According to r2SCAN, tetragonal TiRu₄Sn₃ (I4/mmm) has a Ru NQCC (absolute value) of 10.6 MHz and a highest ν_NQR(Ru) of 3.14 MHz.
According to r2SCAN+U, ZnMoF6 (P-31c) has a total magnetic moment per atom of 0.00 μB per atom.
According to r2SCAN+rVV10 shifted to the HSE06 gap, C6H4Cl2CuN2 (P21/c) has a lowest photon energy with direct absorption coefficient α_dir ≥ 1 μm⁻¹ of 3.35 eV, a calculated absorption onset relative to the band gap of 0.35 eV, a lowest photon energy with direct absorption coefficient α_dir ≥ 10 μm⁻¹ of 4.21 eV, a linear absorption coefficient (direct transitions, 589 nm) of 0.00 per μm and a η_max of an ideal 0.5 μm thick solar cell (direct transitions only) of 1.2 %.
According to r2SCAN, orthorhombic HfCu₂Ga₃ (Cmmm) has a ħω_p of 5.75 eV, a √⟨v_F²⟩ of 7.91 ×10⁵ m/s, a ρ·λ of 12.6 ×10⁻¹⁶ Ω m², a lowest Drude plasma frequency of 4.05 eV, a maximum plasma frequency of 7.16 eV and a resistivity–mean free path product along the best axis of 7.87 ×10⁻¹⁶ Ω m².
At the r2SCAN+rVV10 level, tetragonal La₂Y₄Sb₃N₂ (I4/mmm) shows a mean atomic volume of 25.5 A^3/atom.
According to r2SCAN, Ag2CrZr2S6 (P2/c) has a total magnetic moment per atom of 0.00 μB per atom.
According to r2SCAN, hexagonal YPd₂B (P6₂22) (remark: metallic, and in good metals electrons carry most of the heat) has a K/μ of 2.87, a longitudinal acoustic velocity of 5.07 km s⁻¹, a shear-wave speed cs of 2.47 km s⁻¹, an average sound velocity of 2.78 km s⁻¹, a Debye characteristic temperature of 327 K and a minimum phonon thermal conductivity of 0.87 W/mK.
According to r2SCAN + SOC, trigonal KAgHfF₆ (P312) has a VB spin splitting of 0.00 meV and a spin-orbit-induced spin splitting in the conduction band of 0.00 meV.
According to r2SCAN, rhombohedral K₂PbAs₂O₇ (R32) has a nearest-neighbour As–O distance of 1.67 angstrom, a nearest-neighbour Pb–O distance of 2.54 angstrom and a nearest-neighbour K–O distance of 2.70 angstrom.
At the r2SCAN level, BaRuSn4 (I4/mcm) shows a ħω_p of 1.64 eV, a √⟨v_F²⟩ of 3.81 ×10⁵ m/s, a ρ·λ of 73.2 ×10⁻¹⁶ Ω m², a lowest Drude plasma frequency of 1.55 eV, a maximum plasma frequency of 1.79 eV and a resistivity–mean free path product along the best axis of 63.0 ×10⁻¹⁶ Ω m².
According to r2SCAN shifted to the HSE06 gap, monoclinic MgRhF₅ (C2/c) has a lowest photon energy with direct absorption coefficient α_dir ≥ 1 μm⁻¹ of 3.85 eV, a calculated absorption onset relative to the band gap of 0.23 eV, a lowest photon energy with direct absorption coefficient α_dir ≥ 10 μm⁻¹ of 4.04 eV, a linear absorption coefficient (direct transitions, 589 nm) of 0.00 per μm and a η_max of an ideal 0.5 μm thick solar cell (direct transitions only) of 0.2 %.
At the r2SCAN level, triclinic Ba₃Nb₂O₂(PO₄)₄ (P-1) shows an effective electron mass in the a direction of 3.8 m0.
According to HSE06, rhombohedral Sr₂YbPaO₆ (R-3m) has a calculated direct band gap of 4.85 eV.
According to r2SCAN, orthorhombic BaAuScSe₂S (Cmcm) has a density of states effective mass for electrons of 1.1 m0, an effective density of states for electrons at T = 300 K of 3e+19 cm^-3, an energy difference between the first and second conduction bands of 0.01 eV, a hole eff. mass of 0.61 m0, a density-of-states mass md* for holes of 0.73 m0 and a 300 K effective density of valence-band states NV of 1.6e+19 cm^-3.
According to r2SCAN, monoclinic Ba₂CrUS₆ (C2/m) has an electron effective mass perpendicular to the bc plane of 0.81 m0, an electron effective mass along the c axis of 28 m0 and a me*[010] of 30 m0.
At the r2SCAN+U level, monoclinic Li₃FeO₄ (P2/c) shows a paramagnetic Curie temperature θp of -97 K.
At the r2SCAN level, orthorhombic Ti₃Ir₄Zn (Pmma) shows an ε2^inter(3 eV) of 25 and an ε2^inter(5 eV) of 13.
According to r2SCAN+U, tetragonal Na₂NpF₈ (I4/mmm) has a n(Np 6d) per atom summed over filled states of 1.3, a centroid of the occupied Np 6d PDOS (E_VBM = 0) of -3.78 eV, a n(Np 5f) per atom summed over filled states of 3.2, a centroid of the occupied Np 5f PDOS (E_VBM = 0) of -2.11 eV, a n(F 2p) per atom summed over filled states of 5.4 and a centroid of the occupied F 2p PDOS (E_VBM = 0) of -2.30 eV.
According to r2SCAN, tetragonal CrNi₄Cu (P4/mmm) has a Cu NQCC (absolute value) of 1.71 MHz and a highest ν_NQR(Cu) of 0.858 MHz.
According to r2SCAN+rVV10, Tb4SiBr6 (Pbam) has a CIELAB lightness of 62, a color coordinate a* of -11, a CIELAB b* of 9 and a C* of 14.
At the r2SCAN+U+rVV10 level, trigonal RbMnSbI₆ (P312) shows a mean atomic volume of 43.8 A^3/atom.
According to r2SCAN, cubic MgPdPtCu (F-43m) has a mean atomic volume of 14.2 A^3/atom.
According to r2SCAN, orthorhombic NiSnAs (Pmn2₁) has a volume-normalized absorption cross section of a small nanosphere in water (400–700 nm) of 10 μm²/μm³ and a volume-normalized absorption cross section of a small nanosphere in water (700–1350 nm) of 3.7 μm²/μm³.
According to r2SCAN shifted to the HSE06 gap, monoclinic Rb₃NaV₂O₇ (C2/m) has a n∞ of 1.77, a high-frequency relative permittivity of 3.13, a RI at 589 nm of 1.81, a zero-frequency electronic birefringence Δn(0) of 0.102, a Δn(589 nm) of 0.109 and an Abbe number of 30.
According to r2SCAN shifted to the HSE06 gap, tetragonal CuReO₄ (I4₁cd) has an ordinary refractive index at 589 nm of 2.69 and a n (E ∥ c, λ = 589 nm) of 2.78.
According to r2SCAN, tetragonal CrPd₁₂Zn₃ (P4/mmm) has an average Bader charge of Cr of 1.04 e, an average Bader charge of Pd of -0.23 e and an average Bader charge of Zn of 0.57 e.
According to r2SCAN, monoclinic Ti₂Pt₃Cu₄ (C2/m) has a R(450 nm) of 59 %, a R(550 nm) of 57 %, a R(633 nm) of 57 % and a R(650 nm) of 57 %.
At the HSE06 level, RbK2AlF6 (P21/c) shows a calculated direct band gap of 8.76 eV and a calculated band gap in the presence of spin-orbit coupling of 8.65 eV.
According to r2SCAN+rVV10, GeSeF (C2/m) has a stiffness matrix element C46 of -3.7 GPa.
At the r2SCAN level, monoclinic Sr₃PtIn₃ (C2/m) shows a density of states at the Fermi energy including spin-orbit interaction of 0.58 per eV per atom.
According to r2SCAN, hexagonal Li₂O₂ (P-62m) has an energy offset between the first and second valence bands of 0.00 eV.
At the r2SCAN+U level, cubic Ra₂YPuO₆ (Fm-3m) shows a total magnetic moment per atom of 0.00 μB per atom.